Computed values

formula	symmetry	theory	remark	result
Mn$_2$FePt$_9$	P-3m1	PBEsol+DMFT	-	largest paramagnetic-state d-shell local moment at long times 4.008 μ_B; largest equal-time local magnetic moment of any d shell 4.109 μ_B
Sr$_2$Ti$_2$SnO$_8$	C2/m	GGA-PBEsol	doubtful	effective mass of electrons 2.30 m0
titanium monotelluride	P-6m2	r²SCAN	-	formation energy from the elements -0.72 eV/atom
Au$_2$BiScSe$_4$	Amm2	PBE0	doubtful	optical absorption threshold at 10 per micron 2.145 eV; 589 nm reflectivity 35.65 %; refractive index at a wavelength of 589 nm 3.910; k (589 nm) 0.444; refractive index at a wavelength of 193 nm 1.728; k (193 nm) 1.759